Calculated properties

Crystal, Symmetry, Theory, Remark, "E_mix (ref. HfSn2 and TiSn2, both I4/mcm) [meV atom⁻¹]"
ordered Hf0.5Ti0.5Sn2, I422, optPBE-vdW, doubtful: the cell and its end members may not have kept one structure, 7.094
Hf3TiSn8, P422, optPBE-vdW, doubtful: the cell and its end members may not have kept one structure, 3.307